Computed values

BaAg5Ga2 in Immm / BEEF-vdW / D(E) averaged from about 0.2 eV below to about 0.2 eV above EF 0.462 states/eV per atom
Rb2NaMnO4 in P21/m, (010) surface, 14.9 Å film / r2SCAN+rVV10 / ionization potential 3.85 eV
MgY2S4 in Cmc2_1, no. 36, neutral Y vacancy (6-fold site), 28 atoms/cell / DD-r2SCANH (remark: doubtful: the moment doesn't fit the electron count, so bands are partly filled on this k-mesh) / calculated max. energy gap near EF 1.288 eV / calculated ε(lowest unoccupied) − ε(highest occupied) 0.000 eV / total magnetic moment per cell 2.25 Bohr magnetons / maximum spin magnetic moment on a single atom 0.654 Bohr magnetons [measured: undoped MgY2S4 (phase not stated): band gap = 2.38 eV (monoclinic)]
Ba4SrInAl5 in P-6m2, no. 187, K incorporated on the Ba sublattice (14-fold site), 1 out of 12 / PET-OMAD-S (machine-learned potential) / substitution energy 1.07 eV
Pd8Ga2Ge in Immm, no. 71 / r²SCAN / D(E) averaged from about 0.4 eV below to about 0.4 eV above EF 0.401 states/eV per atom
Fe5B2Si in Fmmm, no. 69, Ge incorporated on the Si sublattice, 1 out of 4 / PBEsol / substitution energy 1.00 eV
Cs2PdHgCl6(1 0 0) in I4/mmm, no. 139, film 11.1 angstroms in thickness / PBEsol / ionization potential 5.99 eV
Ni2ZnAl2(0001) in P-3m1, no. 164, film 14.6 angstroms in thickness / PBEsol / D(E) averaged from about 0.2 eV below to about 0.2 eV above EF 0.481 states/eV per atom
Cu2Ti3CrS8 in R-3m, neutral Cu-on-Ti antisite, 28-atom cell / PBEsol+DMFT (remark: not the ground state) / max. long-lived d moment (PM state) 3.035 Bohr magnetons / highest instantaneous on-site magnetic moment of the d electrons 3.283 Bohr magnetons
Y6ScGaN8 in R-3m, neutral H interstitial, 48-atom cell, from the pure elements / optPBE-vdW (remark: doubtful: it includes the strain energy of another functional's geometry) / energy of formation 0.49 eV
NbSiC2 in Pmn21, (100) surface, 7.9 Å film / r²SCAN / D(E) averaged from about 0.2 eV below to about 0.2 eV above EF 0.346 states/eV per atom
Y5Zr3N8 in R-3m, no. 166, Hf incorporated on the Zr sublattice, 1 out of 6 / r²SCAN / substitution energy 0.00 eV
MnCoO4 in C2/m, no. 12, ultrathin sheet, 1 ML / r2SCAN+D3(BJ) / mean nearest-neighbor separation 1.873 angstrom / thickness between the outermost atoms 1.898 angstrom / a-axis lattice constant 2.833 angstrom / unit cell dimension b 4.861 angstrom
Hf2RuAu6 in C2/m, (100) surface, 12.0 Å film / PBEsol / D(E) averaged from about 0.2 eV below to about 0.2 eV above EF 0.469 states/eV per atom
Ca2Rh3Ni in R-3m, no. 166 / PBEsol / a-axis lattice constant 5.265 angstrom / lattice parameter c 12.42 angstrom
AgCuAl3(1 1 0) in I4mm, no. 107, film 5.9 angstroms in thickness / HSE06 / calculated electronic band gap 0.00 eV
Na2Li2NpO5 in Cm, no. 8 / HSE06 / maximum spin magnetic moment on a single atom 1.227 Bohr magnetons
PdAgF4, film with its surfaces parallel to the (100) planes, thickness ≈ 11 Å, indexed as {110} in the underlying tetragonal cell / PBEsol+DMFT / calculated electronic band gap 0.00 eV
Ti6PdSn in Pm-3, no. 200, neutral Ti vacancy, supercell size: 32 atoms, reference: pure elements / r²SCAN / energy of formation 2.35 eV
Ba2Pt3 in C2/c, no. 15, neutral Pt interstitial, 30 atoms/cell / r²SCAN / D(E) averaged from about 0.4 eV below to about 0.4 eV above EF 0.313 states/eV per atom
Ag2Cu3Al in P2/m, no. 10 / r2SCAN+SOC / D(E) averaged from about 0.2 eV below to about 0.2 eV above EF 0.262 states/eV per atom
Ta5B2Ge in I4/mcm / HSE06 / D(E) averaged from about 0.4 eV below to about 0.4 eV above EF 0.258 states/eV per atom
MgPt4Ni2Pd2 in Imm2, no. 44 / MACE-MPA-0 (machine-learned potential) / isotropic aggregate VS 2.209 km s⁻¹ / ΘD (elastic) 301.5 K
Sc3MnN in R-3c, no. 167 / PBEsol+SOC / total magnetic moment per atom 0.56 μ_B/atom